| Compound | Symmetry | Case | Functional | Remark | Result |
|---|---|---|---|---|---|
| Bi2RuFeO6 | R3 | +3.6% uniaxial strain along [0001] | MACE-MPA-0 (machine-learned potential) | - | E_strain 4.256 meV per atom; σ_uniaxial (tensile > 0) 2.884 GPa |
| rock-salt lithium chloride | - | biaxially strained by -1% in the (001) plane | DFT-PBE | - | E_strain 0.685 meV per atom; average in-plane stress (σxx + σyy)/2 (tensile > 0) -0.651 GPa |
| Cd2Zn2S3Se | P3m1 | +1.5% strain along [0001], no Poisson relaxation | DFT-PBEsol | - | E_strain 1.547 meV per atom; σ_uniaxial (tensile > 0) 1.766 GPa |
| FeNiSi2 | P2_1 | biaxially strained by -1.5% in the (001) plane | DFT-PBE | - | E_strain 6.214 meV per atom; average in-plane stress (σxx + σyy)/2 (tensile > 0) -5.993 GPa |
| AsF5 (arsenic pentafluoride) | I4/m | biaxially strained by -1.6% in the (001) plane | PBE+D3(BJ) | - | E_strain 1.680 meV per atom; average in-plane stress (σxx + σyy)/2 (tensile > 0) -0.396 GPa |
| cubic perovskite RbZnF3 | Pm-3m | +2% biaxial strain in the (110) plane | DFT-PBE | - | E_strain 3.744 meV per atom; average in-plane stress (σxx + σyy)/2 (tensile > 0) 2.312 GPa |
| ZrTiO4 (zirconium titanate) | I-4m2 | biaxially strained by +1% in the (001) plane | DFT (LDA) | - | E_strain 2.050 meV per atom; average in-plane stress (σxx + σyy)/2 (tensile > 0) 2.794 GPa |
| WMo3Se2Te6 | P3m1 | -1.5% uniaxial strain along [0001] | rVV10 | - | E_strain 0.941 meV per atom; σ_uniaxial (tensile > 0) -0.819 GPa |
| CoZrP2 | P4/nmm | +3% strain along [001], no Poisson relaxation | MACE-MPA-0 (machine-learned potential) | - | E_strain 8.026 meV per atom; σ_uniaxial (tensile > 0) 6.100 GPa |
| MgZn2O3 | Imm2 | +1.2% [001] uniaxial strain | rigid-ion Morse (force field) | - | E_strain 0.214 meV per atom; σ_uniaxial (tensile > 0) 0.511 GPa |
| WMo3Te8 | Pmm2 | biaxially strained by -1.6% in the (010) plane | rev-vdW-DF2 | doubtful | E_strain 6.524 meV per atom |
| quartz-type germania | - | biaxially strained by -1% in the (10-10) plane | rigid-ion Morse (force field) | - | E_strain 0.344 meV per atom; average in-plane stress (σxx + σyy)/2 (tensile > 0) -0.339 GPa |